First-principles data

With ωB97M-V//ωB97X-D3(BJ), we obtain for the gas-phase ion-pair formation e⁻ + GaH2(OMe) → GaH(OMe)⁺ + H⁻ + e⁻ (remark: not checked against measurements) a thermodynamic energy threshold E_thr at 0 K of 9.65 eV.
With r2SCAN-D4//ωB97X-D3(BJ), we obtain for the loss of Cl⁻ from IrClBr3 on gas-phase electron attachment to leave neutral IrBr3 (remark: not checked against measurements; a ground state's spin is unsure) a thermodynamic energy threshold E_thr at 0 K of -1.10 eV.